Simulation summary

| compound | symmetry | case | theory | computed lowest direct band-gap energy E_dir [eV] | observed |
|---|---|---|---|---|---|
| ZrTiS6 | - | sheet, +4.5% biaxial strain in its plane | DFT-LDA | 0.653 | - |
| In3BN4 | P3m1 | - | HSE06@PBE | 1.219 | - |
| rock-salt NaBr | Fm-3m | - | HSE | 5.274 | band gap 7.5 eV (NaCl structure) |
| GeSSe | - | 2D form, at the lattice parameters of SnSSe | GGA-PBEsol | 0.724 | - |
| Na2O | Pn-3m, cubic | at the lattice parameters of Ag2O | DFT-LDA | 0.751 | - |
| Li2VNbO6 | Fm-3m, cubic | - | HSE | 1.748 | - |
| Sr2SCl2 | Ibam, orthorhombic | - | HSE06@PBE | 4.172 | - |
| Cs2CaF4 | I4/mmm, tetragonal | - | DFT-LDA | 6.536 | - |
| GaBN2 | Aem2, orthorhombic | - | vdW-DF-C09 | 3.351 | - |
| Zr3Si3N8 | P-6, hexagonal | +0.8% equibiaxial strain in (0001) | HSE06@PBE | 3.345 | - |
| ScGa2AlO6 | R3, rhombohedral | -3% equibiaxial strain in (0001) | PBEsol0 | 7.187 | - |
| MgAl2SiO6 | P-3m1 | +3% biaxial strain in the (0001) plane, other dimensions held | r²SCAN0 | 3.404 | - |